Calculated properties

Q: What does HSE06 at r²SCAN's lattice give for N substituting for O in β-Ga2O3 (charge +2, at a 3-fold site of O, C1 symmetry, local vibrational mode: the only one, mainly a stretch of O-N) (remark: its lab check passed, but had no case like this)?
A: The harmonic frequency is 1175 cm-1.

Q: What does transition-state theory on r²SCAN+rVV10 give for the reaction Hf(MeCp)2Me2 → Hf(MeCp)2Me* + Me* (Hf(MeCp)2Me2 = dimethylbis(methylcyclopentadienyl)hafnium) on amorphous Al2O3 surface bearing 7.2 OH groups per nm² (10 Pa gas pressure, 2.22 nm² cell) (remark: this method missed its lab check on sticking probabilities; a lower path may exist; includes a surface proton's move; one patch of a glass that a learned potential made; the slab has a lower form; with estimated vibrations)?
A: The log10 of the prefactor of the reaction from the adsorbed state in s⁻¹ at 250 °C is 11.0 and the log10 of the rate constant from the adsorbed state in s⁻¹ at 250 °C is 1.4.

Q: What does ωB97X-D3(BJ) give for gaseous GeH2I⁻ (singlet, anion of: iodogermyl radical)?
A: The harmonic vibrational wavenumber (mode 1 of 6, in increasing order) is 184 cm-1, the harmonic vibrational wavenumber (mode 2 of 6, in increasing order) is 594 cm-1, the harmonic vibrational wavenumber (mode 3 of 6, in increasing order) is 624 cm-1, the harmonic vibrational wavenumber (mode 4 of 6, in increasing order) is 915 cm-1, the harmonic vibrational wavenumber (mode 5 of 6, in increasing order) is 1847 cm-1 and the harmonic vibrational wavenumber (mode 6 of 6, in increasing order) is 1850 cm-1.

Task: estimate the PBE0-D3(BJ)/SMD//B3LYP-D4 result for the aqueous oxidation of the Ge-Si bond of GeH(OH)2-SiH3 (a cluster model of SiGe) by HO2⁻ (3 further explicit waters, etchant at 1 mol/L, multistep oxidation) (remark: this method missed its lab check; the change with temperature is unreliable; ωB97M-V's barriers for Ge and SiGe are far above those from measured etch rates).
Answer: log10 of the pseudo-first-order Eyring rate constant per bond in s⁻¹ at 80 °C and 1 mol/L etchant 7.6

Q: What does harmonic transition-state theory on rev-vdW-DF2 give for the reaction RhCp(CO)* → Rh(CO)* + (Cp)* on Si-terminated MnP-type RhSi(011) (axes b < a < c) (remark: this method missed its lab check on barriers; a much lower path may exist; DFT didn't follow the whole path)?
A: The base-10 logarithm of the forward reaction rate constant in s⁻¹ at 200 °C is -0.7, the base-10 logarithm of the forward reaction rate constant in s⁻¹ at 300 °C is 1.4, the base-10 logarithm of the forward reaction rate constant in s⁻¹ at 400 °C is 2.9 and the log10 of the backward rate constant in site⁻¹ s⁻¹ at 300 °C and unit coverages is 3.5.

Q: What does DD-RSH-CAM give for Ga substituting for Mo in rhombohedral MoS2 (remark: this method missed its lab check)?
A: The (0/1-) defect level above the top of the valence band is 0.31 eV, the (0/1-) defect level below the bottom of the conduction band is 1.07 eV, the (1-/2-) defect level above the top of the valence band is 0.77 eV and the (1-/2-) defect level below the bottom of the conduction band is 0.61 eV.

Q: What does HSE06 hybrid DFT give for Fe substituting for B in cubic BN (charge-state-specific ground-state geometry) (remark: not checked against measurements)?
A: The relaxation volume at charge -1, Fermi level at the top of the valence band is 10.7 Å³, the defect relaxation volume in charge state -1 at EF = E_CBM is 10.2 Å³, the formation energy shift per percent of tensile biaxial (001) strain, q = -1, at EF = EV is -421 meV/% and the first derivative of the defect formation energy with respect to tensile strain, [110] uniaxial stress, q = -1, Fermi level pinned at the top of the valence band is -213 meV/%.

Q: What does transition-state theory on rev-vdW-DF2//r²SCAN+rVV10 give for the reaction Ru(dmbd)(CO)3 → Ru(dmbd)(CO)2* + CO* (Ru(dmbd)(CO)3 = tricarbonyl(2,3-dimethylbutadiene)ruthenium) at a full inhibitor layer of acetic acid (bound by AcOH → C2H3O2* + ½ H2; 6.7 per nm²), less one molecule per cell, on bare Cu(111) (1.48 nm² cell, gas at 10 Pa) (remark: not checked against measurements; a higher saddle may lie on the way; a product has no bond to the surface, and might desorb; a surface atom is drawn up, over an unknown barrier; an unconfirmed saddle; the product can fall back, so it assumes a further step that takes 1 s; with estimated vibrations)?
A: The log10 of the net rate per site in s⁻¹ at 150 °C, ignoring competing reactions is -27.6, the log10 of the net rate per site in s⁻¹ at 250 °C, ignoring competing reactions is -25.0 and the log10 of the net rate per site in s⁻¹ at 350 °C, ignoring competing reactions is -23.6.

Q: What does RPBE + defect scattering theory give for Cl substituting for Pt in an off-center position in cubic AlPt in P213 (remark: not checked against measurements; only the initial slope, as a whole at.% may add far less)?
A: The Δρ0/c in the dilute limit is 148 μΩ cm per at.%.

Q: What does CCSD(T)//PBE0-D3(BJ) give for the gas-phase reaction InCl2(NEtMe) → InHCl2 + MeN=CHMe (remark: not checked against measurements)?
A: The enthalpy of activation at 298 K (one step) is 148.3 kJ mol⁻¹.

Task: estimate the ωB97M-V//ωB97X-D3(BJ) result for the gas-phase dissociative electron attachment e⁻ + BCl2(NEtMe) → BCl(NEtMe)⁻ + Cl (remark: not checked against measurements).
Answer: thermochemical threshold at 0 K 4.60 eV

Task: estimate the HSE06 hybrid DFT result for Cl on O's site in amorphous In-Zn oxide (In:Zn = 5:1) (at an O site originally bonded to In at 2.10 Å, In at 2.11 Å, In at 2.15 Å) (remark: a learned potential made the glass; not checked against measurements; one site in one model; may include the glass's own relaxation; includes a lasting rearrangement of the glass).
Answer: (1+/1-) defect level below the bottom of the conduction band -1.63 eV

Q: What does r²SCAN on HSE06 geometries give for an In substitutional complexed with a Fe interstitial defect in diamond cubic Si (charge +1, spin 2, about Cs symmetry, nucleus: Si with 3 Si at 2.34 to 2.38 Å, 1 Fe at 2.41 Å and 1 In at 2.65 Å, 2.41 Å from the atom with the most spin, mean of 2 alike)?
A: The net spin within the atom's Voronoi cell is 0.139 electrons.

Q: What does HSE06 on r²SCAN geometries give for an O atom (bonded to 1 Ga and 2 Zn at 1.85 to 1.97 Å) in amorphous InGaZnO4 of low density (5.53 g/cm³) (defect-free, quenched sample 3) (remark: such values missed their lab check; a learned potential made the glass)?
A: The ¹⁷O quadrupolar coupling constant C_Q is 4.98 MHz.

Task: estimate the GGA-PBEsol result for zinc blende Al0.67Sc0.33N with O on 6.25% of the anion sites and compensating vacancies on 2.08% of the cation sites (stress-free, one quasi-random Al31Sc16N45O3 cell) (remark: not checked against measurements).
Answer: energy referenced to the wurtzite polymorph 113.6 meV per formula unit

Q: What does rev-vdW-DF2 give for NH3 adsorbed on Mo(110) precovered with 1.1 C6H6 per nm² (1.75 nm² cell)?
A: The net Bader charge of the adsorbate is 0.04 e, the ΔΦ_ads is -0.34 eV and the highest adsorbate normal-mode frequency (harmonic approximation) is 3425 cm-1.